Calculated properties

* Si vacancy with added 2 H near the interface of Si3N4 on Si(001), 3.8 angstroms inside the silicon from interface 1: r²SCAN (remark: one site in one model; the defect moves or rebonds away from this site; includes a wider rearrangement of the stack; not checked against measurements) −ΔE for the capture of 2 free H atoms, with q = 0 before and after capture 5.75 eV, −ΔE for the capture of 2 free H atoms, with q = -2 before and after capture 5.21 eV, binding energy (positive if bound) relative to 2 free H atoms (Fermi level at the VBM of Si) 5.91 eV, binding energy (positive if bound) relative to 2 free H atoms (Fermi level at the CBM of Si) 5.51 eV
* a Ga vacancy with added 2 H near the interface of amorphous SiO2 on amorphous InGaZnO4, 2.6 Å into the amorphous InGaZnO4 from interface 1: HSE06 (remark: one site in one model; the defect moves or rebonds away from this site; includes a wider rearrangement of the stack; not checked against measurements) −ΔE for the capture of 2 free H atoms, with q = +2 before and after capture 8.26 eV
* V_O + 2 H near the a-HfO₂/a-InGa₃Zn₂O₈ interface, a-HfO₂ side of interface 1, d = 0.2 Å: r²SCAN (remark: one site in one model; includes a wider rearrangement of the stack; a lower structure may be missing; not checked against measurements) −ΔE for the capture of 2 free H atoms, with q = +2 before and after capture 4.37 eV
* an O vacancy with added 2 H near the interface of amorphous HfO2 on amorphous In2O3, 6.5 Å into the amorphous In2O3 from interface 1: HISS (remark: one site in one model; a lower structure may be missing; includes a wider rearrangement of the stack; not checked against measurements) −ΔE for the capture of 2 free H atoms, with q = +2 before and after capture 5.80 eV
* V_O + 2 H near the a-Al₂O₃/a-InGa₃Zn₂O₈ interface, a-Al₂O₃ side of interface 1, d = 0.7 Å: r²SCAN (remark: one site in one model; includes a wider rearrangement of the stack; not checked against measurements) −ΔE for the capture of 2 free H atoms, with q = +1 before and after capture 4.07 eV, −ΔE for the capture of 2 free H atoms, with q = 0 before and after capture 5.93 eV
* an O vacancy with added 2 H near the interface of amorphous HfO2 on amorphous In3GaZn2O8, 0.1 Å into the amorphous HfO2 from interface 1: r²SCAN (remark: one site in one model; a lower structure may be missing; the passivant doesn't stay bonded at the defect; not checked against measurements) −ΔE for the capture of 2 free H atoms, with q = +2 before and after capture 4.97 eV
* O vacancy with added 2 H near the interface of Al2O3 on Si(001), 0.2 Å into the amorphous Al2O3 from interface 1, the upper (001) face of Si against Al2O3: r²SCAN (remark: one site in one model; not checked against measurements) −ΔE for the capture of 2 free H atoms, with q = 0 before and after capture 5.05 eV, binding energy (positive if bound) relative to 2 free H atoms (Fermi level at the VBM of Si) 5.05 eV, binding energy (positive if bound) relative to 2 free H atoms (Fermi level at mid-gap of Si) 5.05 eV, binding energy (positive if bound) relative to 2 free H atoms (Fermi level at the CBM of Si) 5.05 eV
* Si vacancy with added 2 H near the interface of SiO2 on Si(001) (model 3), 3.4 angstroms inside the silicon from interface 1: HSE06 (remark: one site in one model; a nearby site is lower; a lower state of another sort isn't counted; includes a wider rearrangement of the stack; not checked against measurements) −ΔE for the capture of 2 free H atoms, with q = 0 before and after capture 5.81 eV, binding energy (positive if bound) relative to 2 free H atoms (Fermi level at the VBM of Si) 5.82 eV, binding energy (positive if bound) relative to 2 free H atoms (Fermi level at mid-gap of Si) 5.81 eV
* an O vacancy with added 2 H near the interface of monoclinic HfO2(001) on amorphous SiO2, 0.5 Å into the monoclinic HfO2 from interface 2: HISS (remark: one site in one model; includes a wider rearrangement of the stack; the passivant doesn't stay bonded at the defect; a nearby site is lower; a lower state of another sort isn't counted; not checked against measurements) binding energy (positive if bound) relative to 2 free H atoms (Fermi level at the VBM of monoclinic HfO2) 11.49 eV
* an O vacancy with added 2 H near the interface of amorphous HfO2 on amorphous InGaZn4O7, 1.8 Å into the amorphous InGaZn4O7 from interface 1: HISS (remark: one site in one model; a lower structure may be missing; its depth differs with its charge; not checked against measurements) −ΔE for the capture of 2 free H atoms, with q = +2 before and after capture 4.82 eV
* V_O + 2 H near the a-Al₂O₃/a-InGaZn₄O₇ interface, a-InGaZn₄O₇ side of interface 1, d = 1.0 Å: HSE06 (remark: one site in one model; a lower structure may be missing; not checked against measurements) −ΔE for the capture of 2 free H atoms, with q = +2 before and after capture 5.19 eV, −ΔE for the capture of 2 free H atoms, EF at the CBM of a-InGaZn₄O₇ 5.19 eV
* V_O + 2 H near the a-HfO₂/a-InGaZnO₄ interface, a-InGaZnO₄ side of interface 1, d = 2.4 Å: HISS (remark: one site in one model; includes a wider rearrangement of the stack; a lower structure may be missing; not checked against measurements) −ΔE for the capture of 2 free H atoms, with q = +2 before and after capture 4.67 eV
* an O vacancy with added 2 H near the interface of amorphous Al2O3 on β-Ga2O3(-201), 1.1 Å into the amorphous Al2O3 from interface 1: HSE06 (remark: one site in one model; includes a wider rearrangement of the stack; not checked against measurements) binding energy (positive if bound) relative to 2 free H atoms (Fermi level at the CBM of β-Ga2O3) 3.97 eV
* V_O + 2 H near the a-Al₂O₃/a-In₃GaZn₂O₈ interface, a-Al₂O₃ side of interface 1, d = 5.2 Å: r²SCAN (remark: one site in one model; a nearby site is lower; a lower state of another sort isn't counted; a lower structure may be missing; not checked against measurements) −ΔE for the capture of 2 free H atoms, with q = +2 before and after capture 5.43 eV, −ΔE for the capture of 2 free H atoms, EF at the CBM of a-In₃GaZn₂O₈ 5.43 eV
* an O vacancy with added 2 H near the interface of amorphous Al2O3 on amorphous InGaZnO4, 2.0 Å into the amorphous Al2O3 from interface 1: r²SCAN (remark: one site in one model; a lower structure may be missing; not checked against measurements) −ΔE for the capture of 2 free H atoms, with q = +2 before and after capture 5.08 eV
* an O vacancy with added 2 H near the interface of amorphous Al2O3 on amorphous SiO2, 1.2 Å into the amorphous Al2O3 from interface 1: HISS (remark: one site in one model; a nearby site is lower; a lower state of another sort isn't counted; not checked against measurements) −ΔE for the capture of 2 free H atoms, with q = 0 before and after capture 5.77 eV, −ΔE for the capture of 2 free H atoms, EF at the CBM of a-Al₂O₃ 5.77 eV
* an O vacancy with added 2 H near the interface of amorphous Al2O3 on bixbyite In2O3(001), 2.4 Å into the bixbyite In2O3 from interface 1: r²SCAN (remark: one site in one model; not checked against measurements) −ΔE for the capture of 2 free H atoms, with q = +2 before and after capture 5.37 eV, −ΔE for the capture of 2 free H atoms, with q = 0 before and after capture 4.19 eV, binding energy (positive if bound) relative to 2 free H atoms (Fermi level at the CBM of bixbyite In2O3) 5.37 eV